DFT results

| Crystal | Symmetry | Method | Wavelength (dip in reflectance) [nm] | Reflectance (dip in reflectance) [%] |
|---|---|---|---|---|
| NbRu₂Ir | P4/mmm | r2SCAN | 740 | 57 |
| Zr₂Pt₂Zn | P4/mbm | r2SCAN | 460 | 47 |
| HfNiRuGa | F4̄3m | r2SCAN | 560 | 44 |
| CuAl | Cmcm | r2SCAN | 480 | 60 |
| CaLaNi₆Pd₂B₂ | P6/mmm | r2SCAN | 660 | 52 |
| B20 FeGe | P213 | r2SCAN | 400 | 46 |
| SrHfZrIr2 | I-4m2 | r2SCAN | 390 | 38 |
| CaMg₃In₄ | P4/mmm | r2SCAN | 450 | 71 |
| BaZn₉Al₄ | I4/mcm | r2SCAN | 570 | 69 |
| Y₂RhSe | Cmcm | r2SCAN | 400 | 33 |
| SrPdPt₂Ga₄ | R3̄m | r2SCAN | 410 | 31 |
| Zr6Si2P | P-62m | r2SCAN | 460 | 39 |
| C₈H₄Cl₂S₈ | C2/m | r2SCAN+rVV10 | 650 | 9 |
| Sr₂PtAgIn₄ | Amm2 | r2SCAN | 690 | 52 |
| MgSc₃Hf₂N₆ | C2/m | r2SCAN | 720 | 3 |
| Mg₃Cu₂Ga₄ | C2/m | r2SCAN | 750 | 63 |
| Y2PdSn | Amm2 | r2SCAN | 720 | 47 |
| La₂AgAl₄Si₃ | P4̄m2 | r2SCAN | 460 | 54 |
| RuRhAl2 | Fm-3m | r2SCAN | 670 | 34 |
| BaSrAu₄ | Immm | r2SCAN | 420 | 29 |
| NbO | Pm-3m | r2SCAN | 440 | 46 |
| ScPdAg | Cmcm | r2SCAN | 400 | 36 |
| Ca₃Rh₄Si₄ | I4̄3m | r2SCAN | 610 | 40 |
| BaLaPd₂In₄ | Amm2 | r2SCAN | 700 | 53 |
| Mg₂ZrRh | P4mm | r2SCAN | 540 | 42 |
| AuSn₅Te₄ | I4/mmm | r2SCAN+rVV10 | 550 | 67 |
| La2MgNi4Sn3 | P-4m2 | r2SCAN | 390 | 36 |
| Ti₃Ta₄Nb₄ | C2/m | r2SCAN | 540 | 46 |
| ScPdPtCu | F4̄3m | r2SCAN | 400 | 43 |
| Mg₄Ag₅ | Immm | r2SCAN | 540 | 64 |
| Ba₂RhCu₂ | R3̄m | r2SCAN+rVV10 | 560 | 41 |
| LiLa₂Rh₄P₃ | P4̄m2 | r2SCAN | 600 | 44 |